First-principles data

Q: What does PBEsol give for tetragonal La1 Rh2 Si2 [I4/mmm]?
A: The E_form is -1.09 eV atom⁻¹.

Q: What does r²SCAN give for the (100) surface of Ga3NP2 [I-4m2] (7.3 Å film)?
A: The absorbed-to-incident intensity ratio I_abs/I0 at 589 nm (free-standing film) is 1.029 % and the absorbed-to-incident intensity ratio I_abs/I0 at 193 nm (free-standing film) is 19.56 %.

Task: estimate the LDA result for cubic Se(111) [Pm-3m] (6.4 Å film).
Answer: density of electronic states g(E) within roughly 0.2 eV on either side of the Fermi level 0.755 states/eV per atom

Q: What does HSE06 give for cubic Ba2 O6 Sb1 Tb1(110) [Fm-3m] (6.0 Å film)?
A: The largest atomic spin magnetic moment is 5.816 μB.

Task: estimate the optB88-vdW result for tetragonal Ir1 Pt1 Zr4(101) [P4/mcc] (8.4 Å film).
Answer: density of electronic states g(E) within roughly 0.2 eV on either side of the Fermi level 1.149 states/eV per atom

Task: estimate the rMS-RPBEl result for a La-on-Mg substitution (site 1 of 2) in monoclinic Cd2 Mg1 O4 Zn1 [Cm] (1 in 4).
Answer: theoretical largest energy gap near the Fermi level 0.740 eV and theoretical energy gap between occupied and unoccupied states 0.000 eV

Q: What does HSE06 give for orthorhombic Ge3 Hf1 Pd3 Sc2(010) [Amm2] (17.4 Å film) (remark: doubtful: it includes the strain energy of another functional's geometry)?
A: The surface energy σ is 1.78 J/m^2.

Q: What does HISS give for hexagonal La2 Pd3 Zn6(10-10) [P-62m] (6.6 Å film)?
A: The E_vac − EF is 3.36 eV.

Task: estimate the r²SCAN result for cubic Al5 Se8(001) [F-43m] (10.4 Å film).
Answer: E_vac − EF 5.86 eV

Task: estimate the vdW-DF-cx result for orthorhombic Au2 Ti1 Zn2(001) [Cmcm] (8.6 Å film).
Answer: density of electronic states g(E) within roughly 0.2 eV on either side of the Fermi level 0.643 states/eV per atom

Task: estimate the PET-MAD-S 1.6+D3(BJ) (machine-learned potential) result for neutral Au on the Si site in rhombohedral Au3 Rb1 Si1 [R3] (35-atom cell, from the pure elements).
Answer: formation enthalpy 0.93 eV

Q: What does HSE06 give for tetragonal Al4 Mg1 Pd5(110) [P4/mmm] (8.6 Å film)?
A: The theoretical electronic band gap is 0.00 eV.

Task: estimate the r²SCAN result for monoclinic Ge1 N1 Sr2 Zn1(010) [P2₁/m] (3.8 Å film).
Answer: surface energy σ 0.70 J/m^2

Task: estimate the r²SCAN result for a Se-on-Sb substitution in orthorhombic Al3 B1 P3 Sb1 [Amm2] (1 in 4).
Answer: unit cell dimension a 3.844 Å, cell parameter along the b axis 7.579 Å, c 10.89 Å, mean dopant-site bond length (CN = 4) 2.480 Å and change in average atomic volume -1.076 %

Q: What does PBEsol give for La2Sc2Sb2P [I4/mmm]?
A: The lowest q = 0 optical phonon frequency ν_opt (minus sign if imaginary) is 61.15 cm⁻¹.

Q: What does rVV10 give for As substituting for Te (site 2 of 3) in HfZrSeTe3 [Cm] (1 in 18)?
A: The substitutional energy is 0.64 eV.

Task: estimate the r²SCAN result for hexagonal ordered ScTe₀.₅Se₀.₅(11-20) [P6₃/mmc] (7.8 Å film).
Answer: mean distance to the closest neighbouring atom 2.691 Å, slab thickness between the outermost nuclei 6.537 Å and shortest nearest-neighbor distance 2.591 Å

Task: estimate the HSE06 result for tetragonal Hg1 S1 Te4 Zn4 [I-4].
Answer: theoretical electronic band gap 1.85 eV

Task: estimate the TASK result for a Ge-on-N substitution (5-fold site) in tetragonal I1 N3 Rb2 [P4/mbm] (1 in 12).
Answer: net spin magnetization integrated over the cell 1 μB and largest atomic spin magnetic moment 0.313 μB

Q: What does r²SCAN give for the (10-11) surface of CoNi4 [R-3m] (8.5 Å film)?
A: The theoretical electronic band gap is 0.00 eV.

Q: What does r2SCAN+SOC give for Ba4Sr2Ca3 [C2/m]?
A: The theoretical electronic band gap is 0.00 eV.

Task: estimate the r2SCAN+D3(BJ) result for a Zr-on-Ta substitution in monoclinic Pd1 S6 Ta2 [C2/m] (1 in 6).
Answer: unit cell dimension a 11.90 Å, cell parameter along the b axis 3.282 Å, c 10.01 Å, mean dopant-site bond length (CN = 7) 2.589 Å and change in average atomic volume 1.090 %

Task: estimate the PBEsol result for a neutral vacant Zn site (next to 4 S) in monoclinic Hg1 S3 Te2 Zn4 [Cm] (30-atom cell).
Answer: mean outward relaxation of the nearest neighbours around the defect 0.015 Å and max. displacement of host atoms 0.170 Å

Q: What does PBEsol give for monoclinic Ni6 Rh1 Zr2(001) [C2/m] (6.0 Å film)?
A: The theoretical electronic band gap is 0.00 eV.

Task: estimate the r²SCAN result for HoAgTe2 [P-421m].
Answer: E_form -1.12 eV atom⁻¹

Q: What does r2SCAN+D4 give for trigonal Na6 O1 Te2(10-10) [P-3m1] (5.9 Å film)?
A: The ionization energy is 4.69 eV.

Task: estimate the HSE12s result for cubic Al4 Cu3 Pt1 [Im-3m].
Answer: density of electronic states g(E) within roughly 0.4 eV on either side of the Fermi level 0.175 states/eV per atom

Q: What does r²SCAN give for the (010) surface of GaAlB2P4 [Cm] (7.0 Å film)?
A: The surface energy σ is 1.00 J/m^2.

Q: What does PBEsol give for As substituting for Sn in Ca2Pt2Sn [C2/m] (1 in 6)?
A: The substitutional energy is -0.14 eV.

Q: What does HSE06 give for monoclinic Co1 P1 S1(110) [P2₁/c] (11.3 Å film)?
A: The ionization energy is 5.13 eV.

Q: What does PET-OMAD-S (machine-learned potential) give for tetragonal Mg3 Si2 [P4/mbm]?
A: The elastic constant C44 is 24.51 GPa, the polycrystalline Poisson's ratio ν (Hill average) is 0.287, the vL (polycrystal) is 6.586 km s⁻¹, the polycrystalline shear wave velocity is 3.598 km s⁻¹ and the elastic Debye temperature θD is 448.5 K.

Task: estimate the BEEF-vdW result for Si substituting for Ge in ScAlGe [I4/mmm] (1 in 10).
Answer: density of electronic states g(E) within roughly 0.4 eV on either side of the Fermi level 0.406 states/eV per atom